LC-ωPBE-D3(BJ)/SMD//B3LYP-D4 run on aq. reaction producing H₂O + SiF(OH)₂(OOH) from H₂O₂ + SiF(OH)₃, solutes in molecular (undissociated) form, 1 M in pure water, implicit solvation only (remark: checked against only a few measurements) finished: reaction free energy at 25 °C = 32.9 kJ mol⁻¹
RPBE run on cubic cadmium selenide (CdSe) (space group #216), under [100] uniaxial tensile stress (remark: past the first instability in r2SCAN) finished: true stress at 42.5% elongation = 14.1 GPa, true stress at 45% elongation = 14.4 GPa, true stress at 47.5% elongation = 14.5 GPa, true stress at 50% elongation = 14.5 GPa, true stress at 52.5% elongation = 14.0 GPa
r2SCAN + T-matrix and Boltzmann transport run on zinc blende GeSi, S_Ge defect, ordered approximant, 1×10²⁶ neutral defects/m³ (remark: this method missed its lab check; rough, as its electronic state depends on the k-points; the real, disordered material conducts heat much less well; rough, as a distortion around the defect is nearly unstable; sensitive to a small gap between the defect's levels) finished: mean phonon-defect scattering rate τ⁻¹ at 0.5 THz from the mass perturbation VM alone = 0.0030 ns⁻¹, mean phonon-defect scattering rate τ⁻¹ at 1 THz from the mass perturbation VM alone = 0.048 ns⁻¹, mean phonon-defect scattering rate τ⁻¹ at 1.5 THz from the mass perturbation VM alone = 0.26 ns⁻¹, mean phonon-defect scattering rate τ⁻¹ at 2 THz from the mass perturbation VM alone = 0.93 ns⁻¹, mean phonon-defect scattering rate τ⁻¹ at 3 THz from the mass perturbation VM alone = 9.2 ns⁻¹, mean phonon-defect scattering rate τ⁻¹ at 4 THz from the mass perturbation VM alone = 36 ns⁻¹
HSE06 ΔSCF run on GeO₂ film on the Ge(001) substrate, O atom (bonded to 2 Ge at 1.72 to 1.73 Å with an angle of 158°; 3.6 Å from the defect's centre; 2.9 Å into the amorphous GeO2 from the interface) at a Ge dangling bond (backed by two Ge and one O) with added F (charge 0; 0.1 Å into the Ge from the interface) in a stack (remark: atoms' shifts narrowly missed their lab check; one small model of the interface) finished: O 1s core-level shift (CLS) referenced to the same atom in the defect-free cell = -0.15 eV